Relaxed structures from a DFT study of these cases:
- an O vacancy with added 2 H near the interface of orthorhombic HfO2(100) on amorphous SiO2
- an O vacancy near the interface of orthorhombic HfO2(100) on amorphous SiO2

They can include metastable forms and reference structures, such as a clean host or a free molecule. Learned potentials proposed many of the starting structures, and made any amorphous part.

A periodic cell (H2Hf50O173Si37, charge -2), relaxed in HSE06:
262
Lattice="11.2608 0 0 0.0512 11.2991 0 0 0 25.829" pbc="T T T"
O 9.652 7.974 0
O 11.168 10.216 0.032
O 6.718 1.075 0.126
O 2.876 6.009 0.165
O 4.941 7.636 0.212
O 7.244 8.848 0.241
O 9.283 1.905 0.258
O 0.347 6.771 0.309
O 4.892 4.167 0.385
O 2.451 10.922 0.369
Hf 2.394 1.841 0.944
Hf 9.078 4.118 0.94
Hf 1.094 4.968 0.975
Hf 3.554 9.312 1.104
Hf 11.26 8.573 1.193
Hf 6.817 10.687 1.25
Hf 5.88 2.803 1.329
Hf 4.627 5.872 1.3
Hf 10.421 0.616 1.425
Hf 8.201 7.388 1.395
O 8.764 10.72 1.719
O 4.227 1.617 1.75
O 10.866 3.696 1.824
O 6.564 6.206 1.863
O 1.861 8.431 1.878
O 0.949 1.095 2.422
O 7.669 3.327 2.387
O 2.012 3.399 2.405
O 5.313 10.051 2.366
O 9.891 7.907 2.543
O 3.199 5.568 2.645
O 8.862 5.598 2.552
O 4.154 7.876 2.628
O 6.459 1.019 2.693
O 10.991 10.199 2.656
O 0.72 6.12 2.916
O 7.488 8.667 2.946
O 5.293 4.034 2.982
O 3.023 10.684 2.97
O 9.768 1.634 3.08
Hf 4.596 0.516 3.585
Hf 0.266 2.845 3.603
Hf 7.045 5.109 3.633
Hf 2.426 7.304 3.617
Hf 9.253 9.661 3.714
Hf 5.647 8.563 3.946
Hf 7.922 1.814 4.003
Hf 3.431 4.068 4.011
Hf 10.275 6.284 4.015
Hf 1.267 10.839 3.962
O 3.498 1.984 4.409
O 10.307 4.23 4.488
O 5.822 6.509 4.454
O 1.252 8.76 4.467
O 8.084 11.07 4.49
O 0.516 1.29 4.973
O 7.278 3.568 5.019
O 9.541 8.083 5.027
O 5.06 10.321 4.963
O 2.751 5.813 5.098
O 1.679 3.545 5.179
O 8.45 5.812 5.179
O 3.941 8.053 5.204
O 10.698 10.344 5.241
O 6.173 1.304 5.274
O 6.944 8.801 5.631
O 2.487 11.067 5.646
O 9.132 2.033 5.717
O 4.674 4.265 5.684
O 0.195 6.526 5.692
Hf 2.293 1.802 6.248
Hf 9.071 4.075 6.278
Hf 4.564 6.338 6.269
Hf 0.087 8.611 6.271
Hf 6.838 10.86 6.256
Hf 10.31 0.637 6.608
Hf 5.849 2.878 6.642
Hf 1.373 5.126 6.649
Hf 8.097 7.418 6.583
Hf 3.632 9.649 6.578
O 4.128 1.756 7.109
O 10.905 3.981 7.12
O 6.409 6.226 7.089
O 1.935 8.518 7.066
O 8.646 10.778 7.127
O 0.825 1.161 7.522
O 9.891 7.919 7.593
O 5.389 10.208 7.552
O 7.617 3.438 7.68
O 3.163 5.649 7.665
O 8.743 5.674 7.792
O 4.279 7.942 7.797
O 10.976 10.219 7.829
O 6.503 1.173 7.917
O 2.001 3.392 7.867
O 0.784 6.214 8.327
O 7.521 8.548 8.281
O 3.055 10.827 8.27
O 9.731 1.766 8.373
O 5.255 3.952 8.386
Hf 4.712 0.657 8.881
Hf 0.194 2.881 8.9
Hf 6.939 5.192 8.896
Hf 2.515 7.409 8.88
Hf 9.217 9.718 8.899
Hf 10.171 6.383 9.141
Hf 5.697 8.648 9.236
Hf 1.245 10.767 9.177
Hf 3.431 4.04 9.318
Hf 7.915 1.905 9.354
O 1.138 8.713 9.481
O 5.677 6.55 9.657
O 10.22 4.292 9.758
O 3.539 2.005 9.878
O 8.253 11.226 9.867
O 0.635 1.24 10.007
O 5.207 10.431 10.066
O 2.76 5.814 10.245
O 9.571 8.124 10.153
O 7.283 3.71 10.387
O 8.389 5.969 10.375
O 1.601 3.568 10.548
O 3.89 8.165 10.485
O 10.713 10.322 10.511
O 6.137 1.461 10.585
O 6.971 8.902 10.895
O 4.646 4.28 11.044
O 11.218 6.439 10.984
O 2.396 10.903 10.971
O 9.095 2.204 11.17
Hf 2.185 1.557 11.406
Hf 4.468 6.396 11.432
Hf 0.244 8.464 11.369
Hf 9.032 4.285 11.464
Hf 6.56 10.901 11.616
Hf 9.901 0.396 11.783
H 1.955 7.649 11.822
Hf 8.268 7.622 11.823
Hf 1.315 5.285 11.851
Hf 5.896 3.048 12.108
O 6.393 6.393 12.13
Hf 3.029 9.27 12.297
O 0.363 1.569 12.472
O 10.829 4.033 12.493
O 8.274 11.027 12.474
H 1.174 9.321 12.709
O 9.887 8.497 12.816
O 3.089 5.737 12.886
O 4.943 10.404 12.879
O 3.376 1.19 12.969
O 8.808 5.881 12.972
O 5.988 1.256 13.099
O 1.908 3.402 13.242
O 7.485 3.861 13.184
O 4.59 7.714 13.159
Si 0.33 2.901 13.341
Si 6.096 7.265 13.524
O 7.261 8.331 13.488
O 10.613 10.897 13.49
O 4.594 3.491 13.617
Si 4.647 0.506 13.689
O 0.831 5.909 13.753
Si 7.827 5.212 14.098
Si 10.25 9.473 14.088
Si 2.3 6.131 14.336
O 2.727 9.826 14.259
Si 3.184 3.563 14.353
O 6.509 6.07 14.591
O 11.046 2.646 14.796
O 0.242 8.842 14.908
O 2.892 4.903 15.217
Si 1.837 8.935 15.229
O 9.055 9.528 15.2
O 4.676 0.634 15.337
O 2.47 7.433 15.251
O 2.844 2.394 15.441
O 8.683 5.005 15.46
O 0.423 0.284 16.015
Si 11.059 1.75 16.126
Si 4.065 1.8 16.3
O 9.498 1.574 16.521
O 5.057 3.09 16.511
O 9.514 7.326 16.545
Si 9.379 5.741 16.727
Si 9.164 8.905 16.669
O 1.774 9.485 16.788
O 10.766 4.977 17.06
Si 0.54 10.449 17.178
O 0.565 2.619 17.26
O 7.483 3.024 17.308
O 10.375 9.683 17.443
O 7.736 9.086 17.472
Si 6.019 3.519 17.723
O 3.644 1.372 17.825
Si 8.691 2.106 17.8
Si 11.049 3.757 18.092
O 8.588 5.507 18.107
O 6.061 5.09 18.15
O 0.766 0.013 18.532
O 8.098 0.846 18.605
O 9.714 3.017 18.677
Si 7.026 8.848 18.915
O 5.544 2.685 19.023
Si 7.299 5.747 19.001
O 5.412 8.999 19.174
Si 4.215 1.814 19.289
O 0.65 4.261 19.337
O 7.255 7.313 19.32
O 1.216 6.845 19.662
O 7.715 9.896 19.942
Si 8.388 0.035 19.962
Si 0.286 10.9 19.989
O 4.651 0.505 20.107
O 0.534 9.325 20.055
O 9.995 11.153 20.186
O 3.274 2.647 20.337
O 7.452 5.006 20.424
Si 1.138 5.383 20.35
O 3.045 8.649 20.383
Si 1.51 8.174 20.54
Si 4.642 8.737 20.592
O 2.623 5.08 20.871
O 0.963 0.441 21.138
O 7.892 0.939 21.18
O 5.06 4.337 21.183
O 5.164 7.402 21.339
Si 3.547 3.881 21.384
Si 4.643 0.155 21.689
Si 6.552 4.596 21.694
O 0.187 5.461 21.662
O 4.997 9.882 21.685
O 1.039 7.893 22.064
O 3.232 0.443 22.349
O 7.168 3.246 22.299
Si 7.194 1.65 22.409
O 5.712 1.028 22.525
Si 1.663 0.663 22.553
O 6.477 5.754 22.822
Si 0.447 6.578 22.816
Si 5.446 7.004 22.885
O 3.337 3.653 22.976
O 1.359 2.138 23.139
O 4.073 6.671 23.639
O 1.222 10.873 23.65
O 8.073 1.368 23.741
O 10.346 6.739 23.655
O 6.159 8.209 23.718
O 1.616 6.202 23.841
Si 2.49 2.848 24.109
Si 2.816 6.951 24.657
O 3.3 1.738 24.925
O 2.654 8.478 25.136
Si 7.911 1.913 25.234
Si 5.863 8.674 25.223
Si 1.145 11.061 25.236
Si 10.149 6.429 25.253
O 1.87 3.578 25.468
O 10.641 4.79 25.503
O 7.426 3.413 25.578
O 5.196 10.098 25.598
O 0.584 1.229 25.737
O 8.602 5.888 25.788
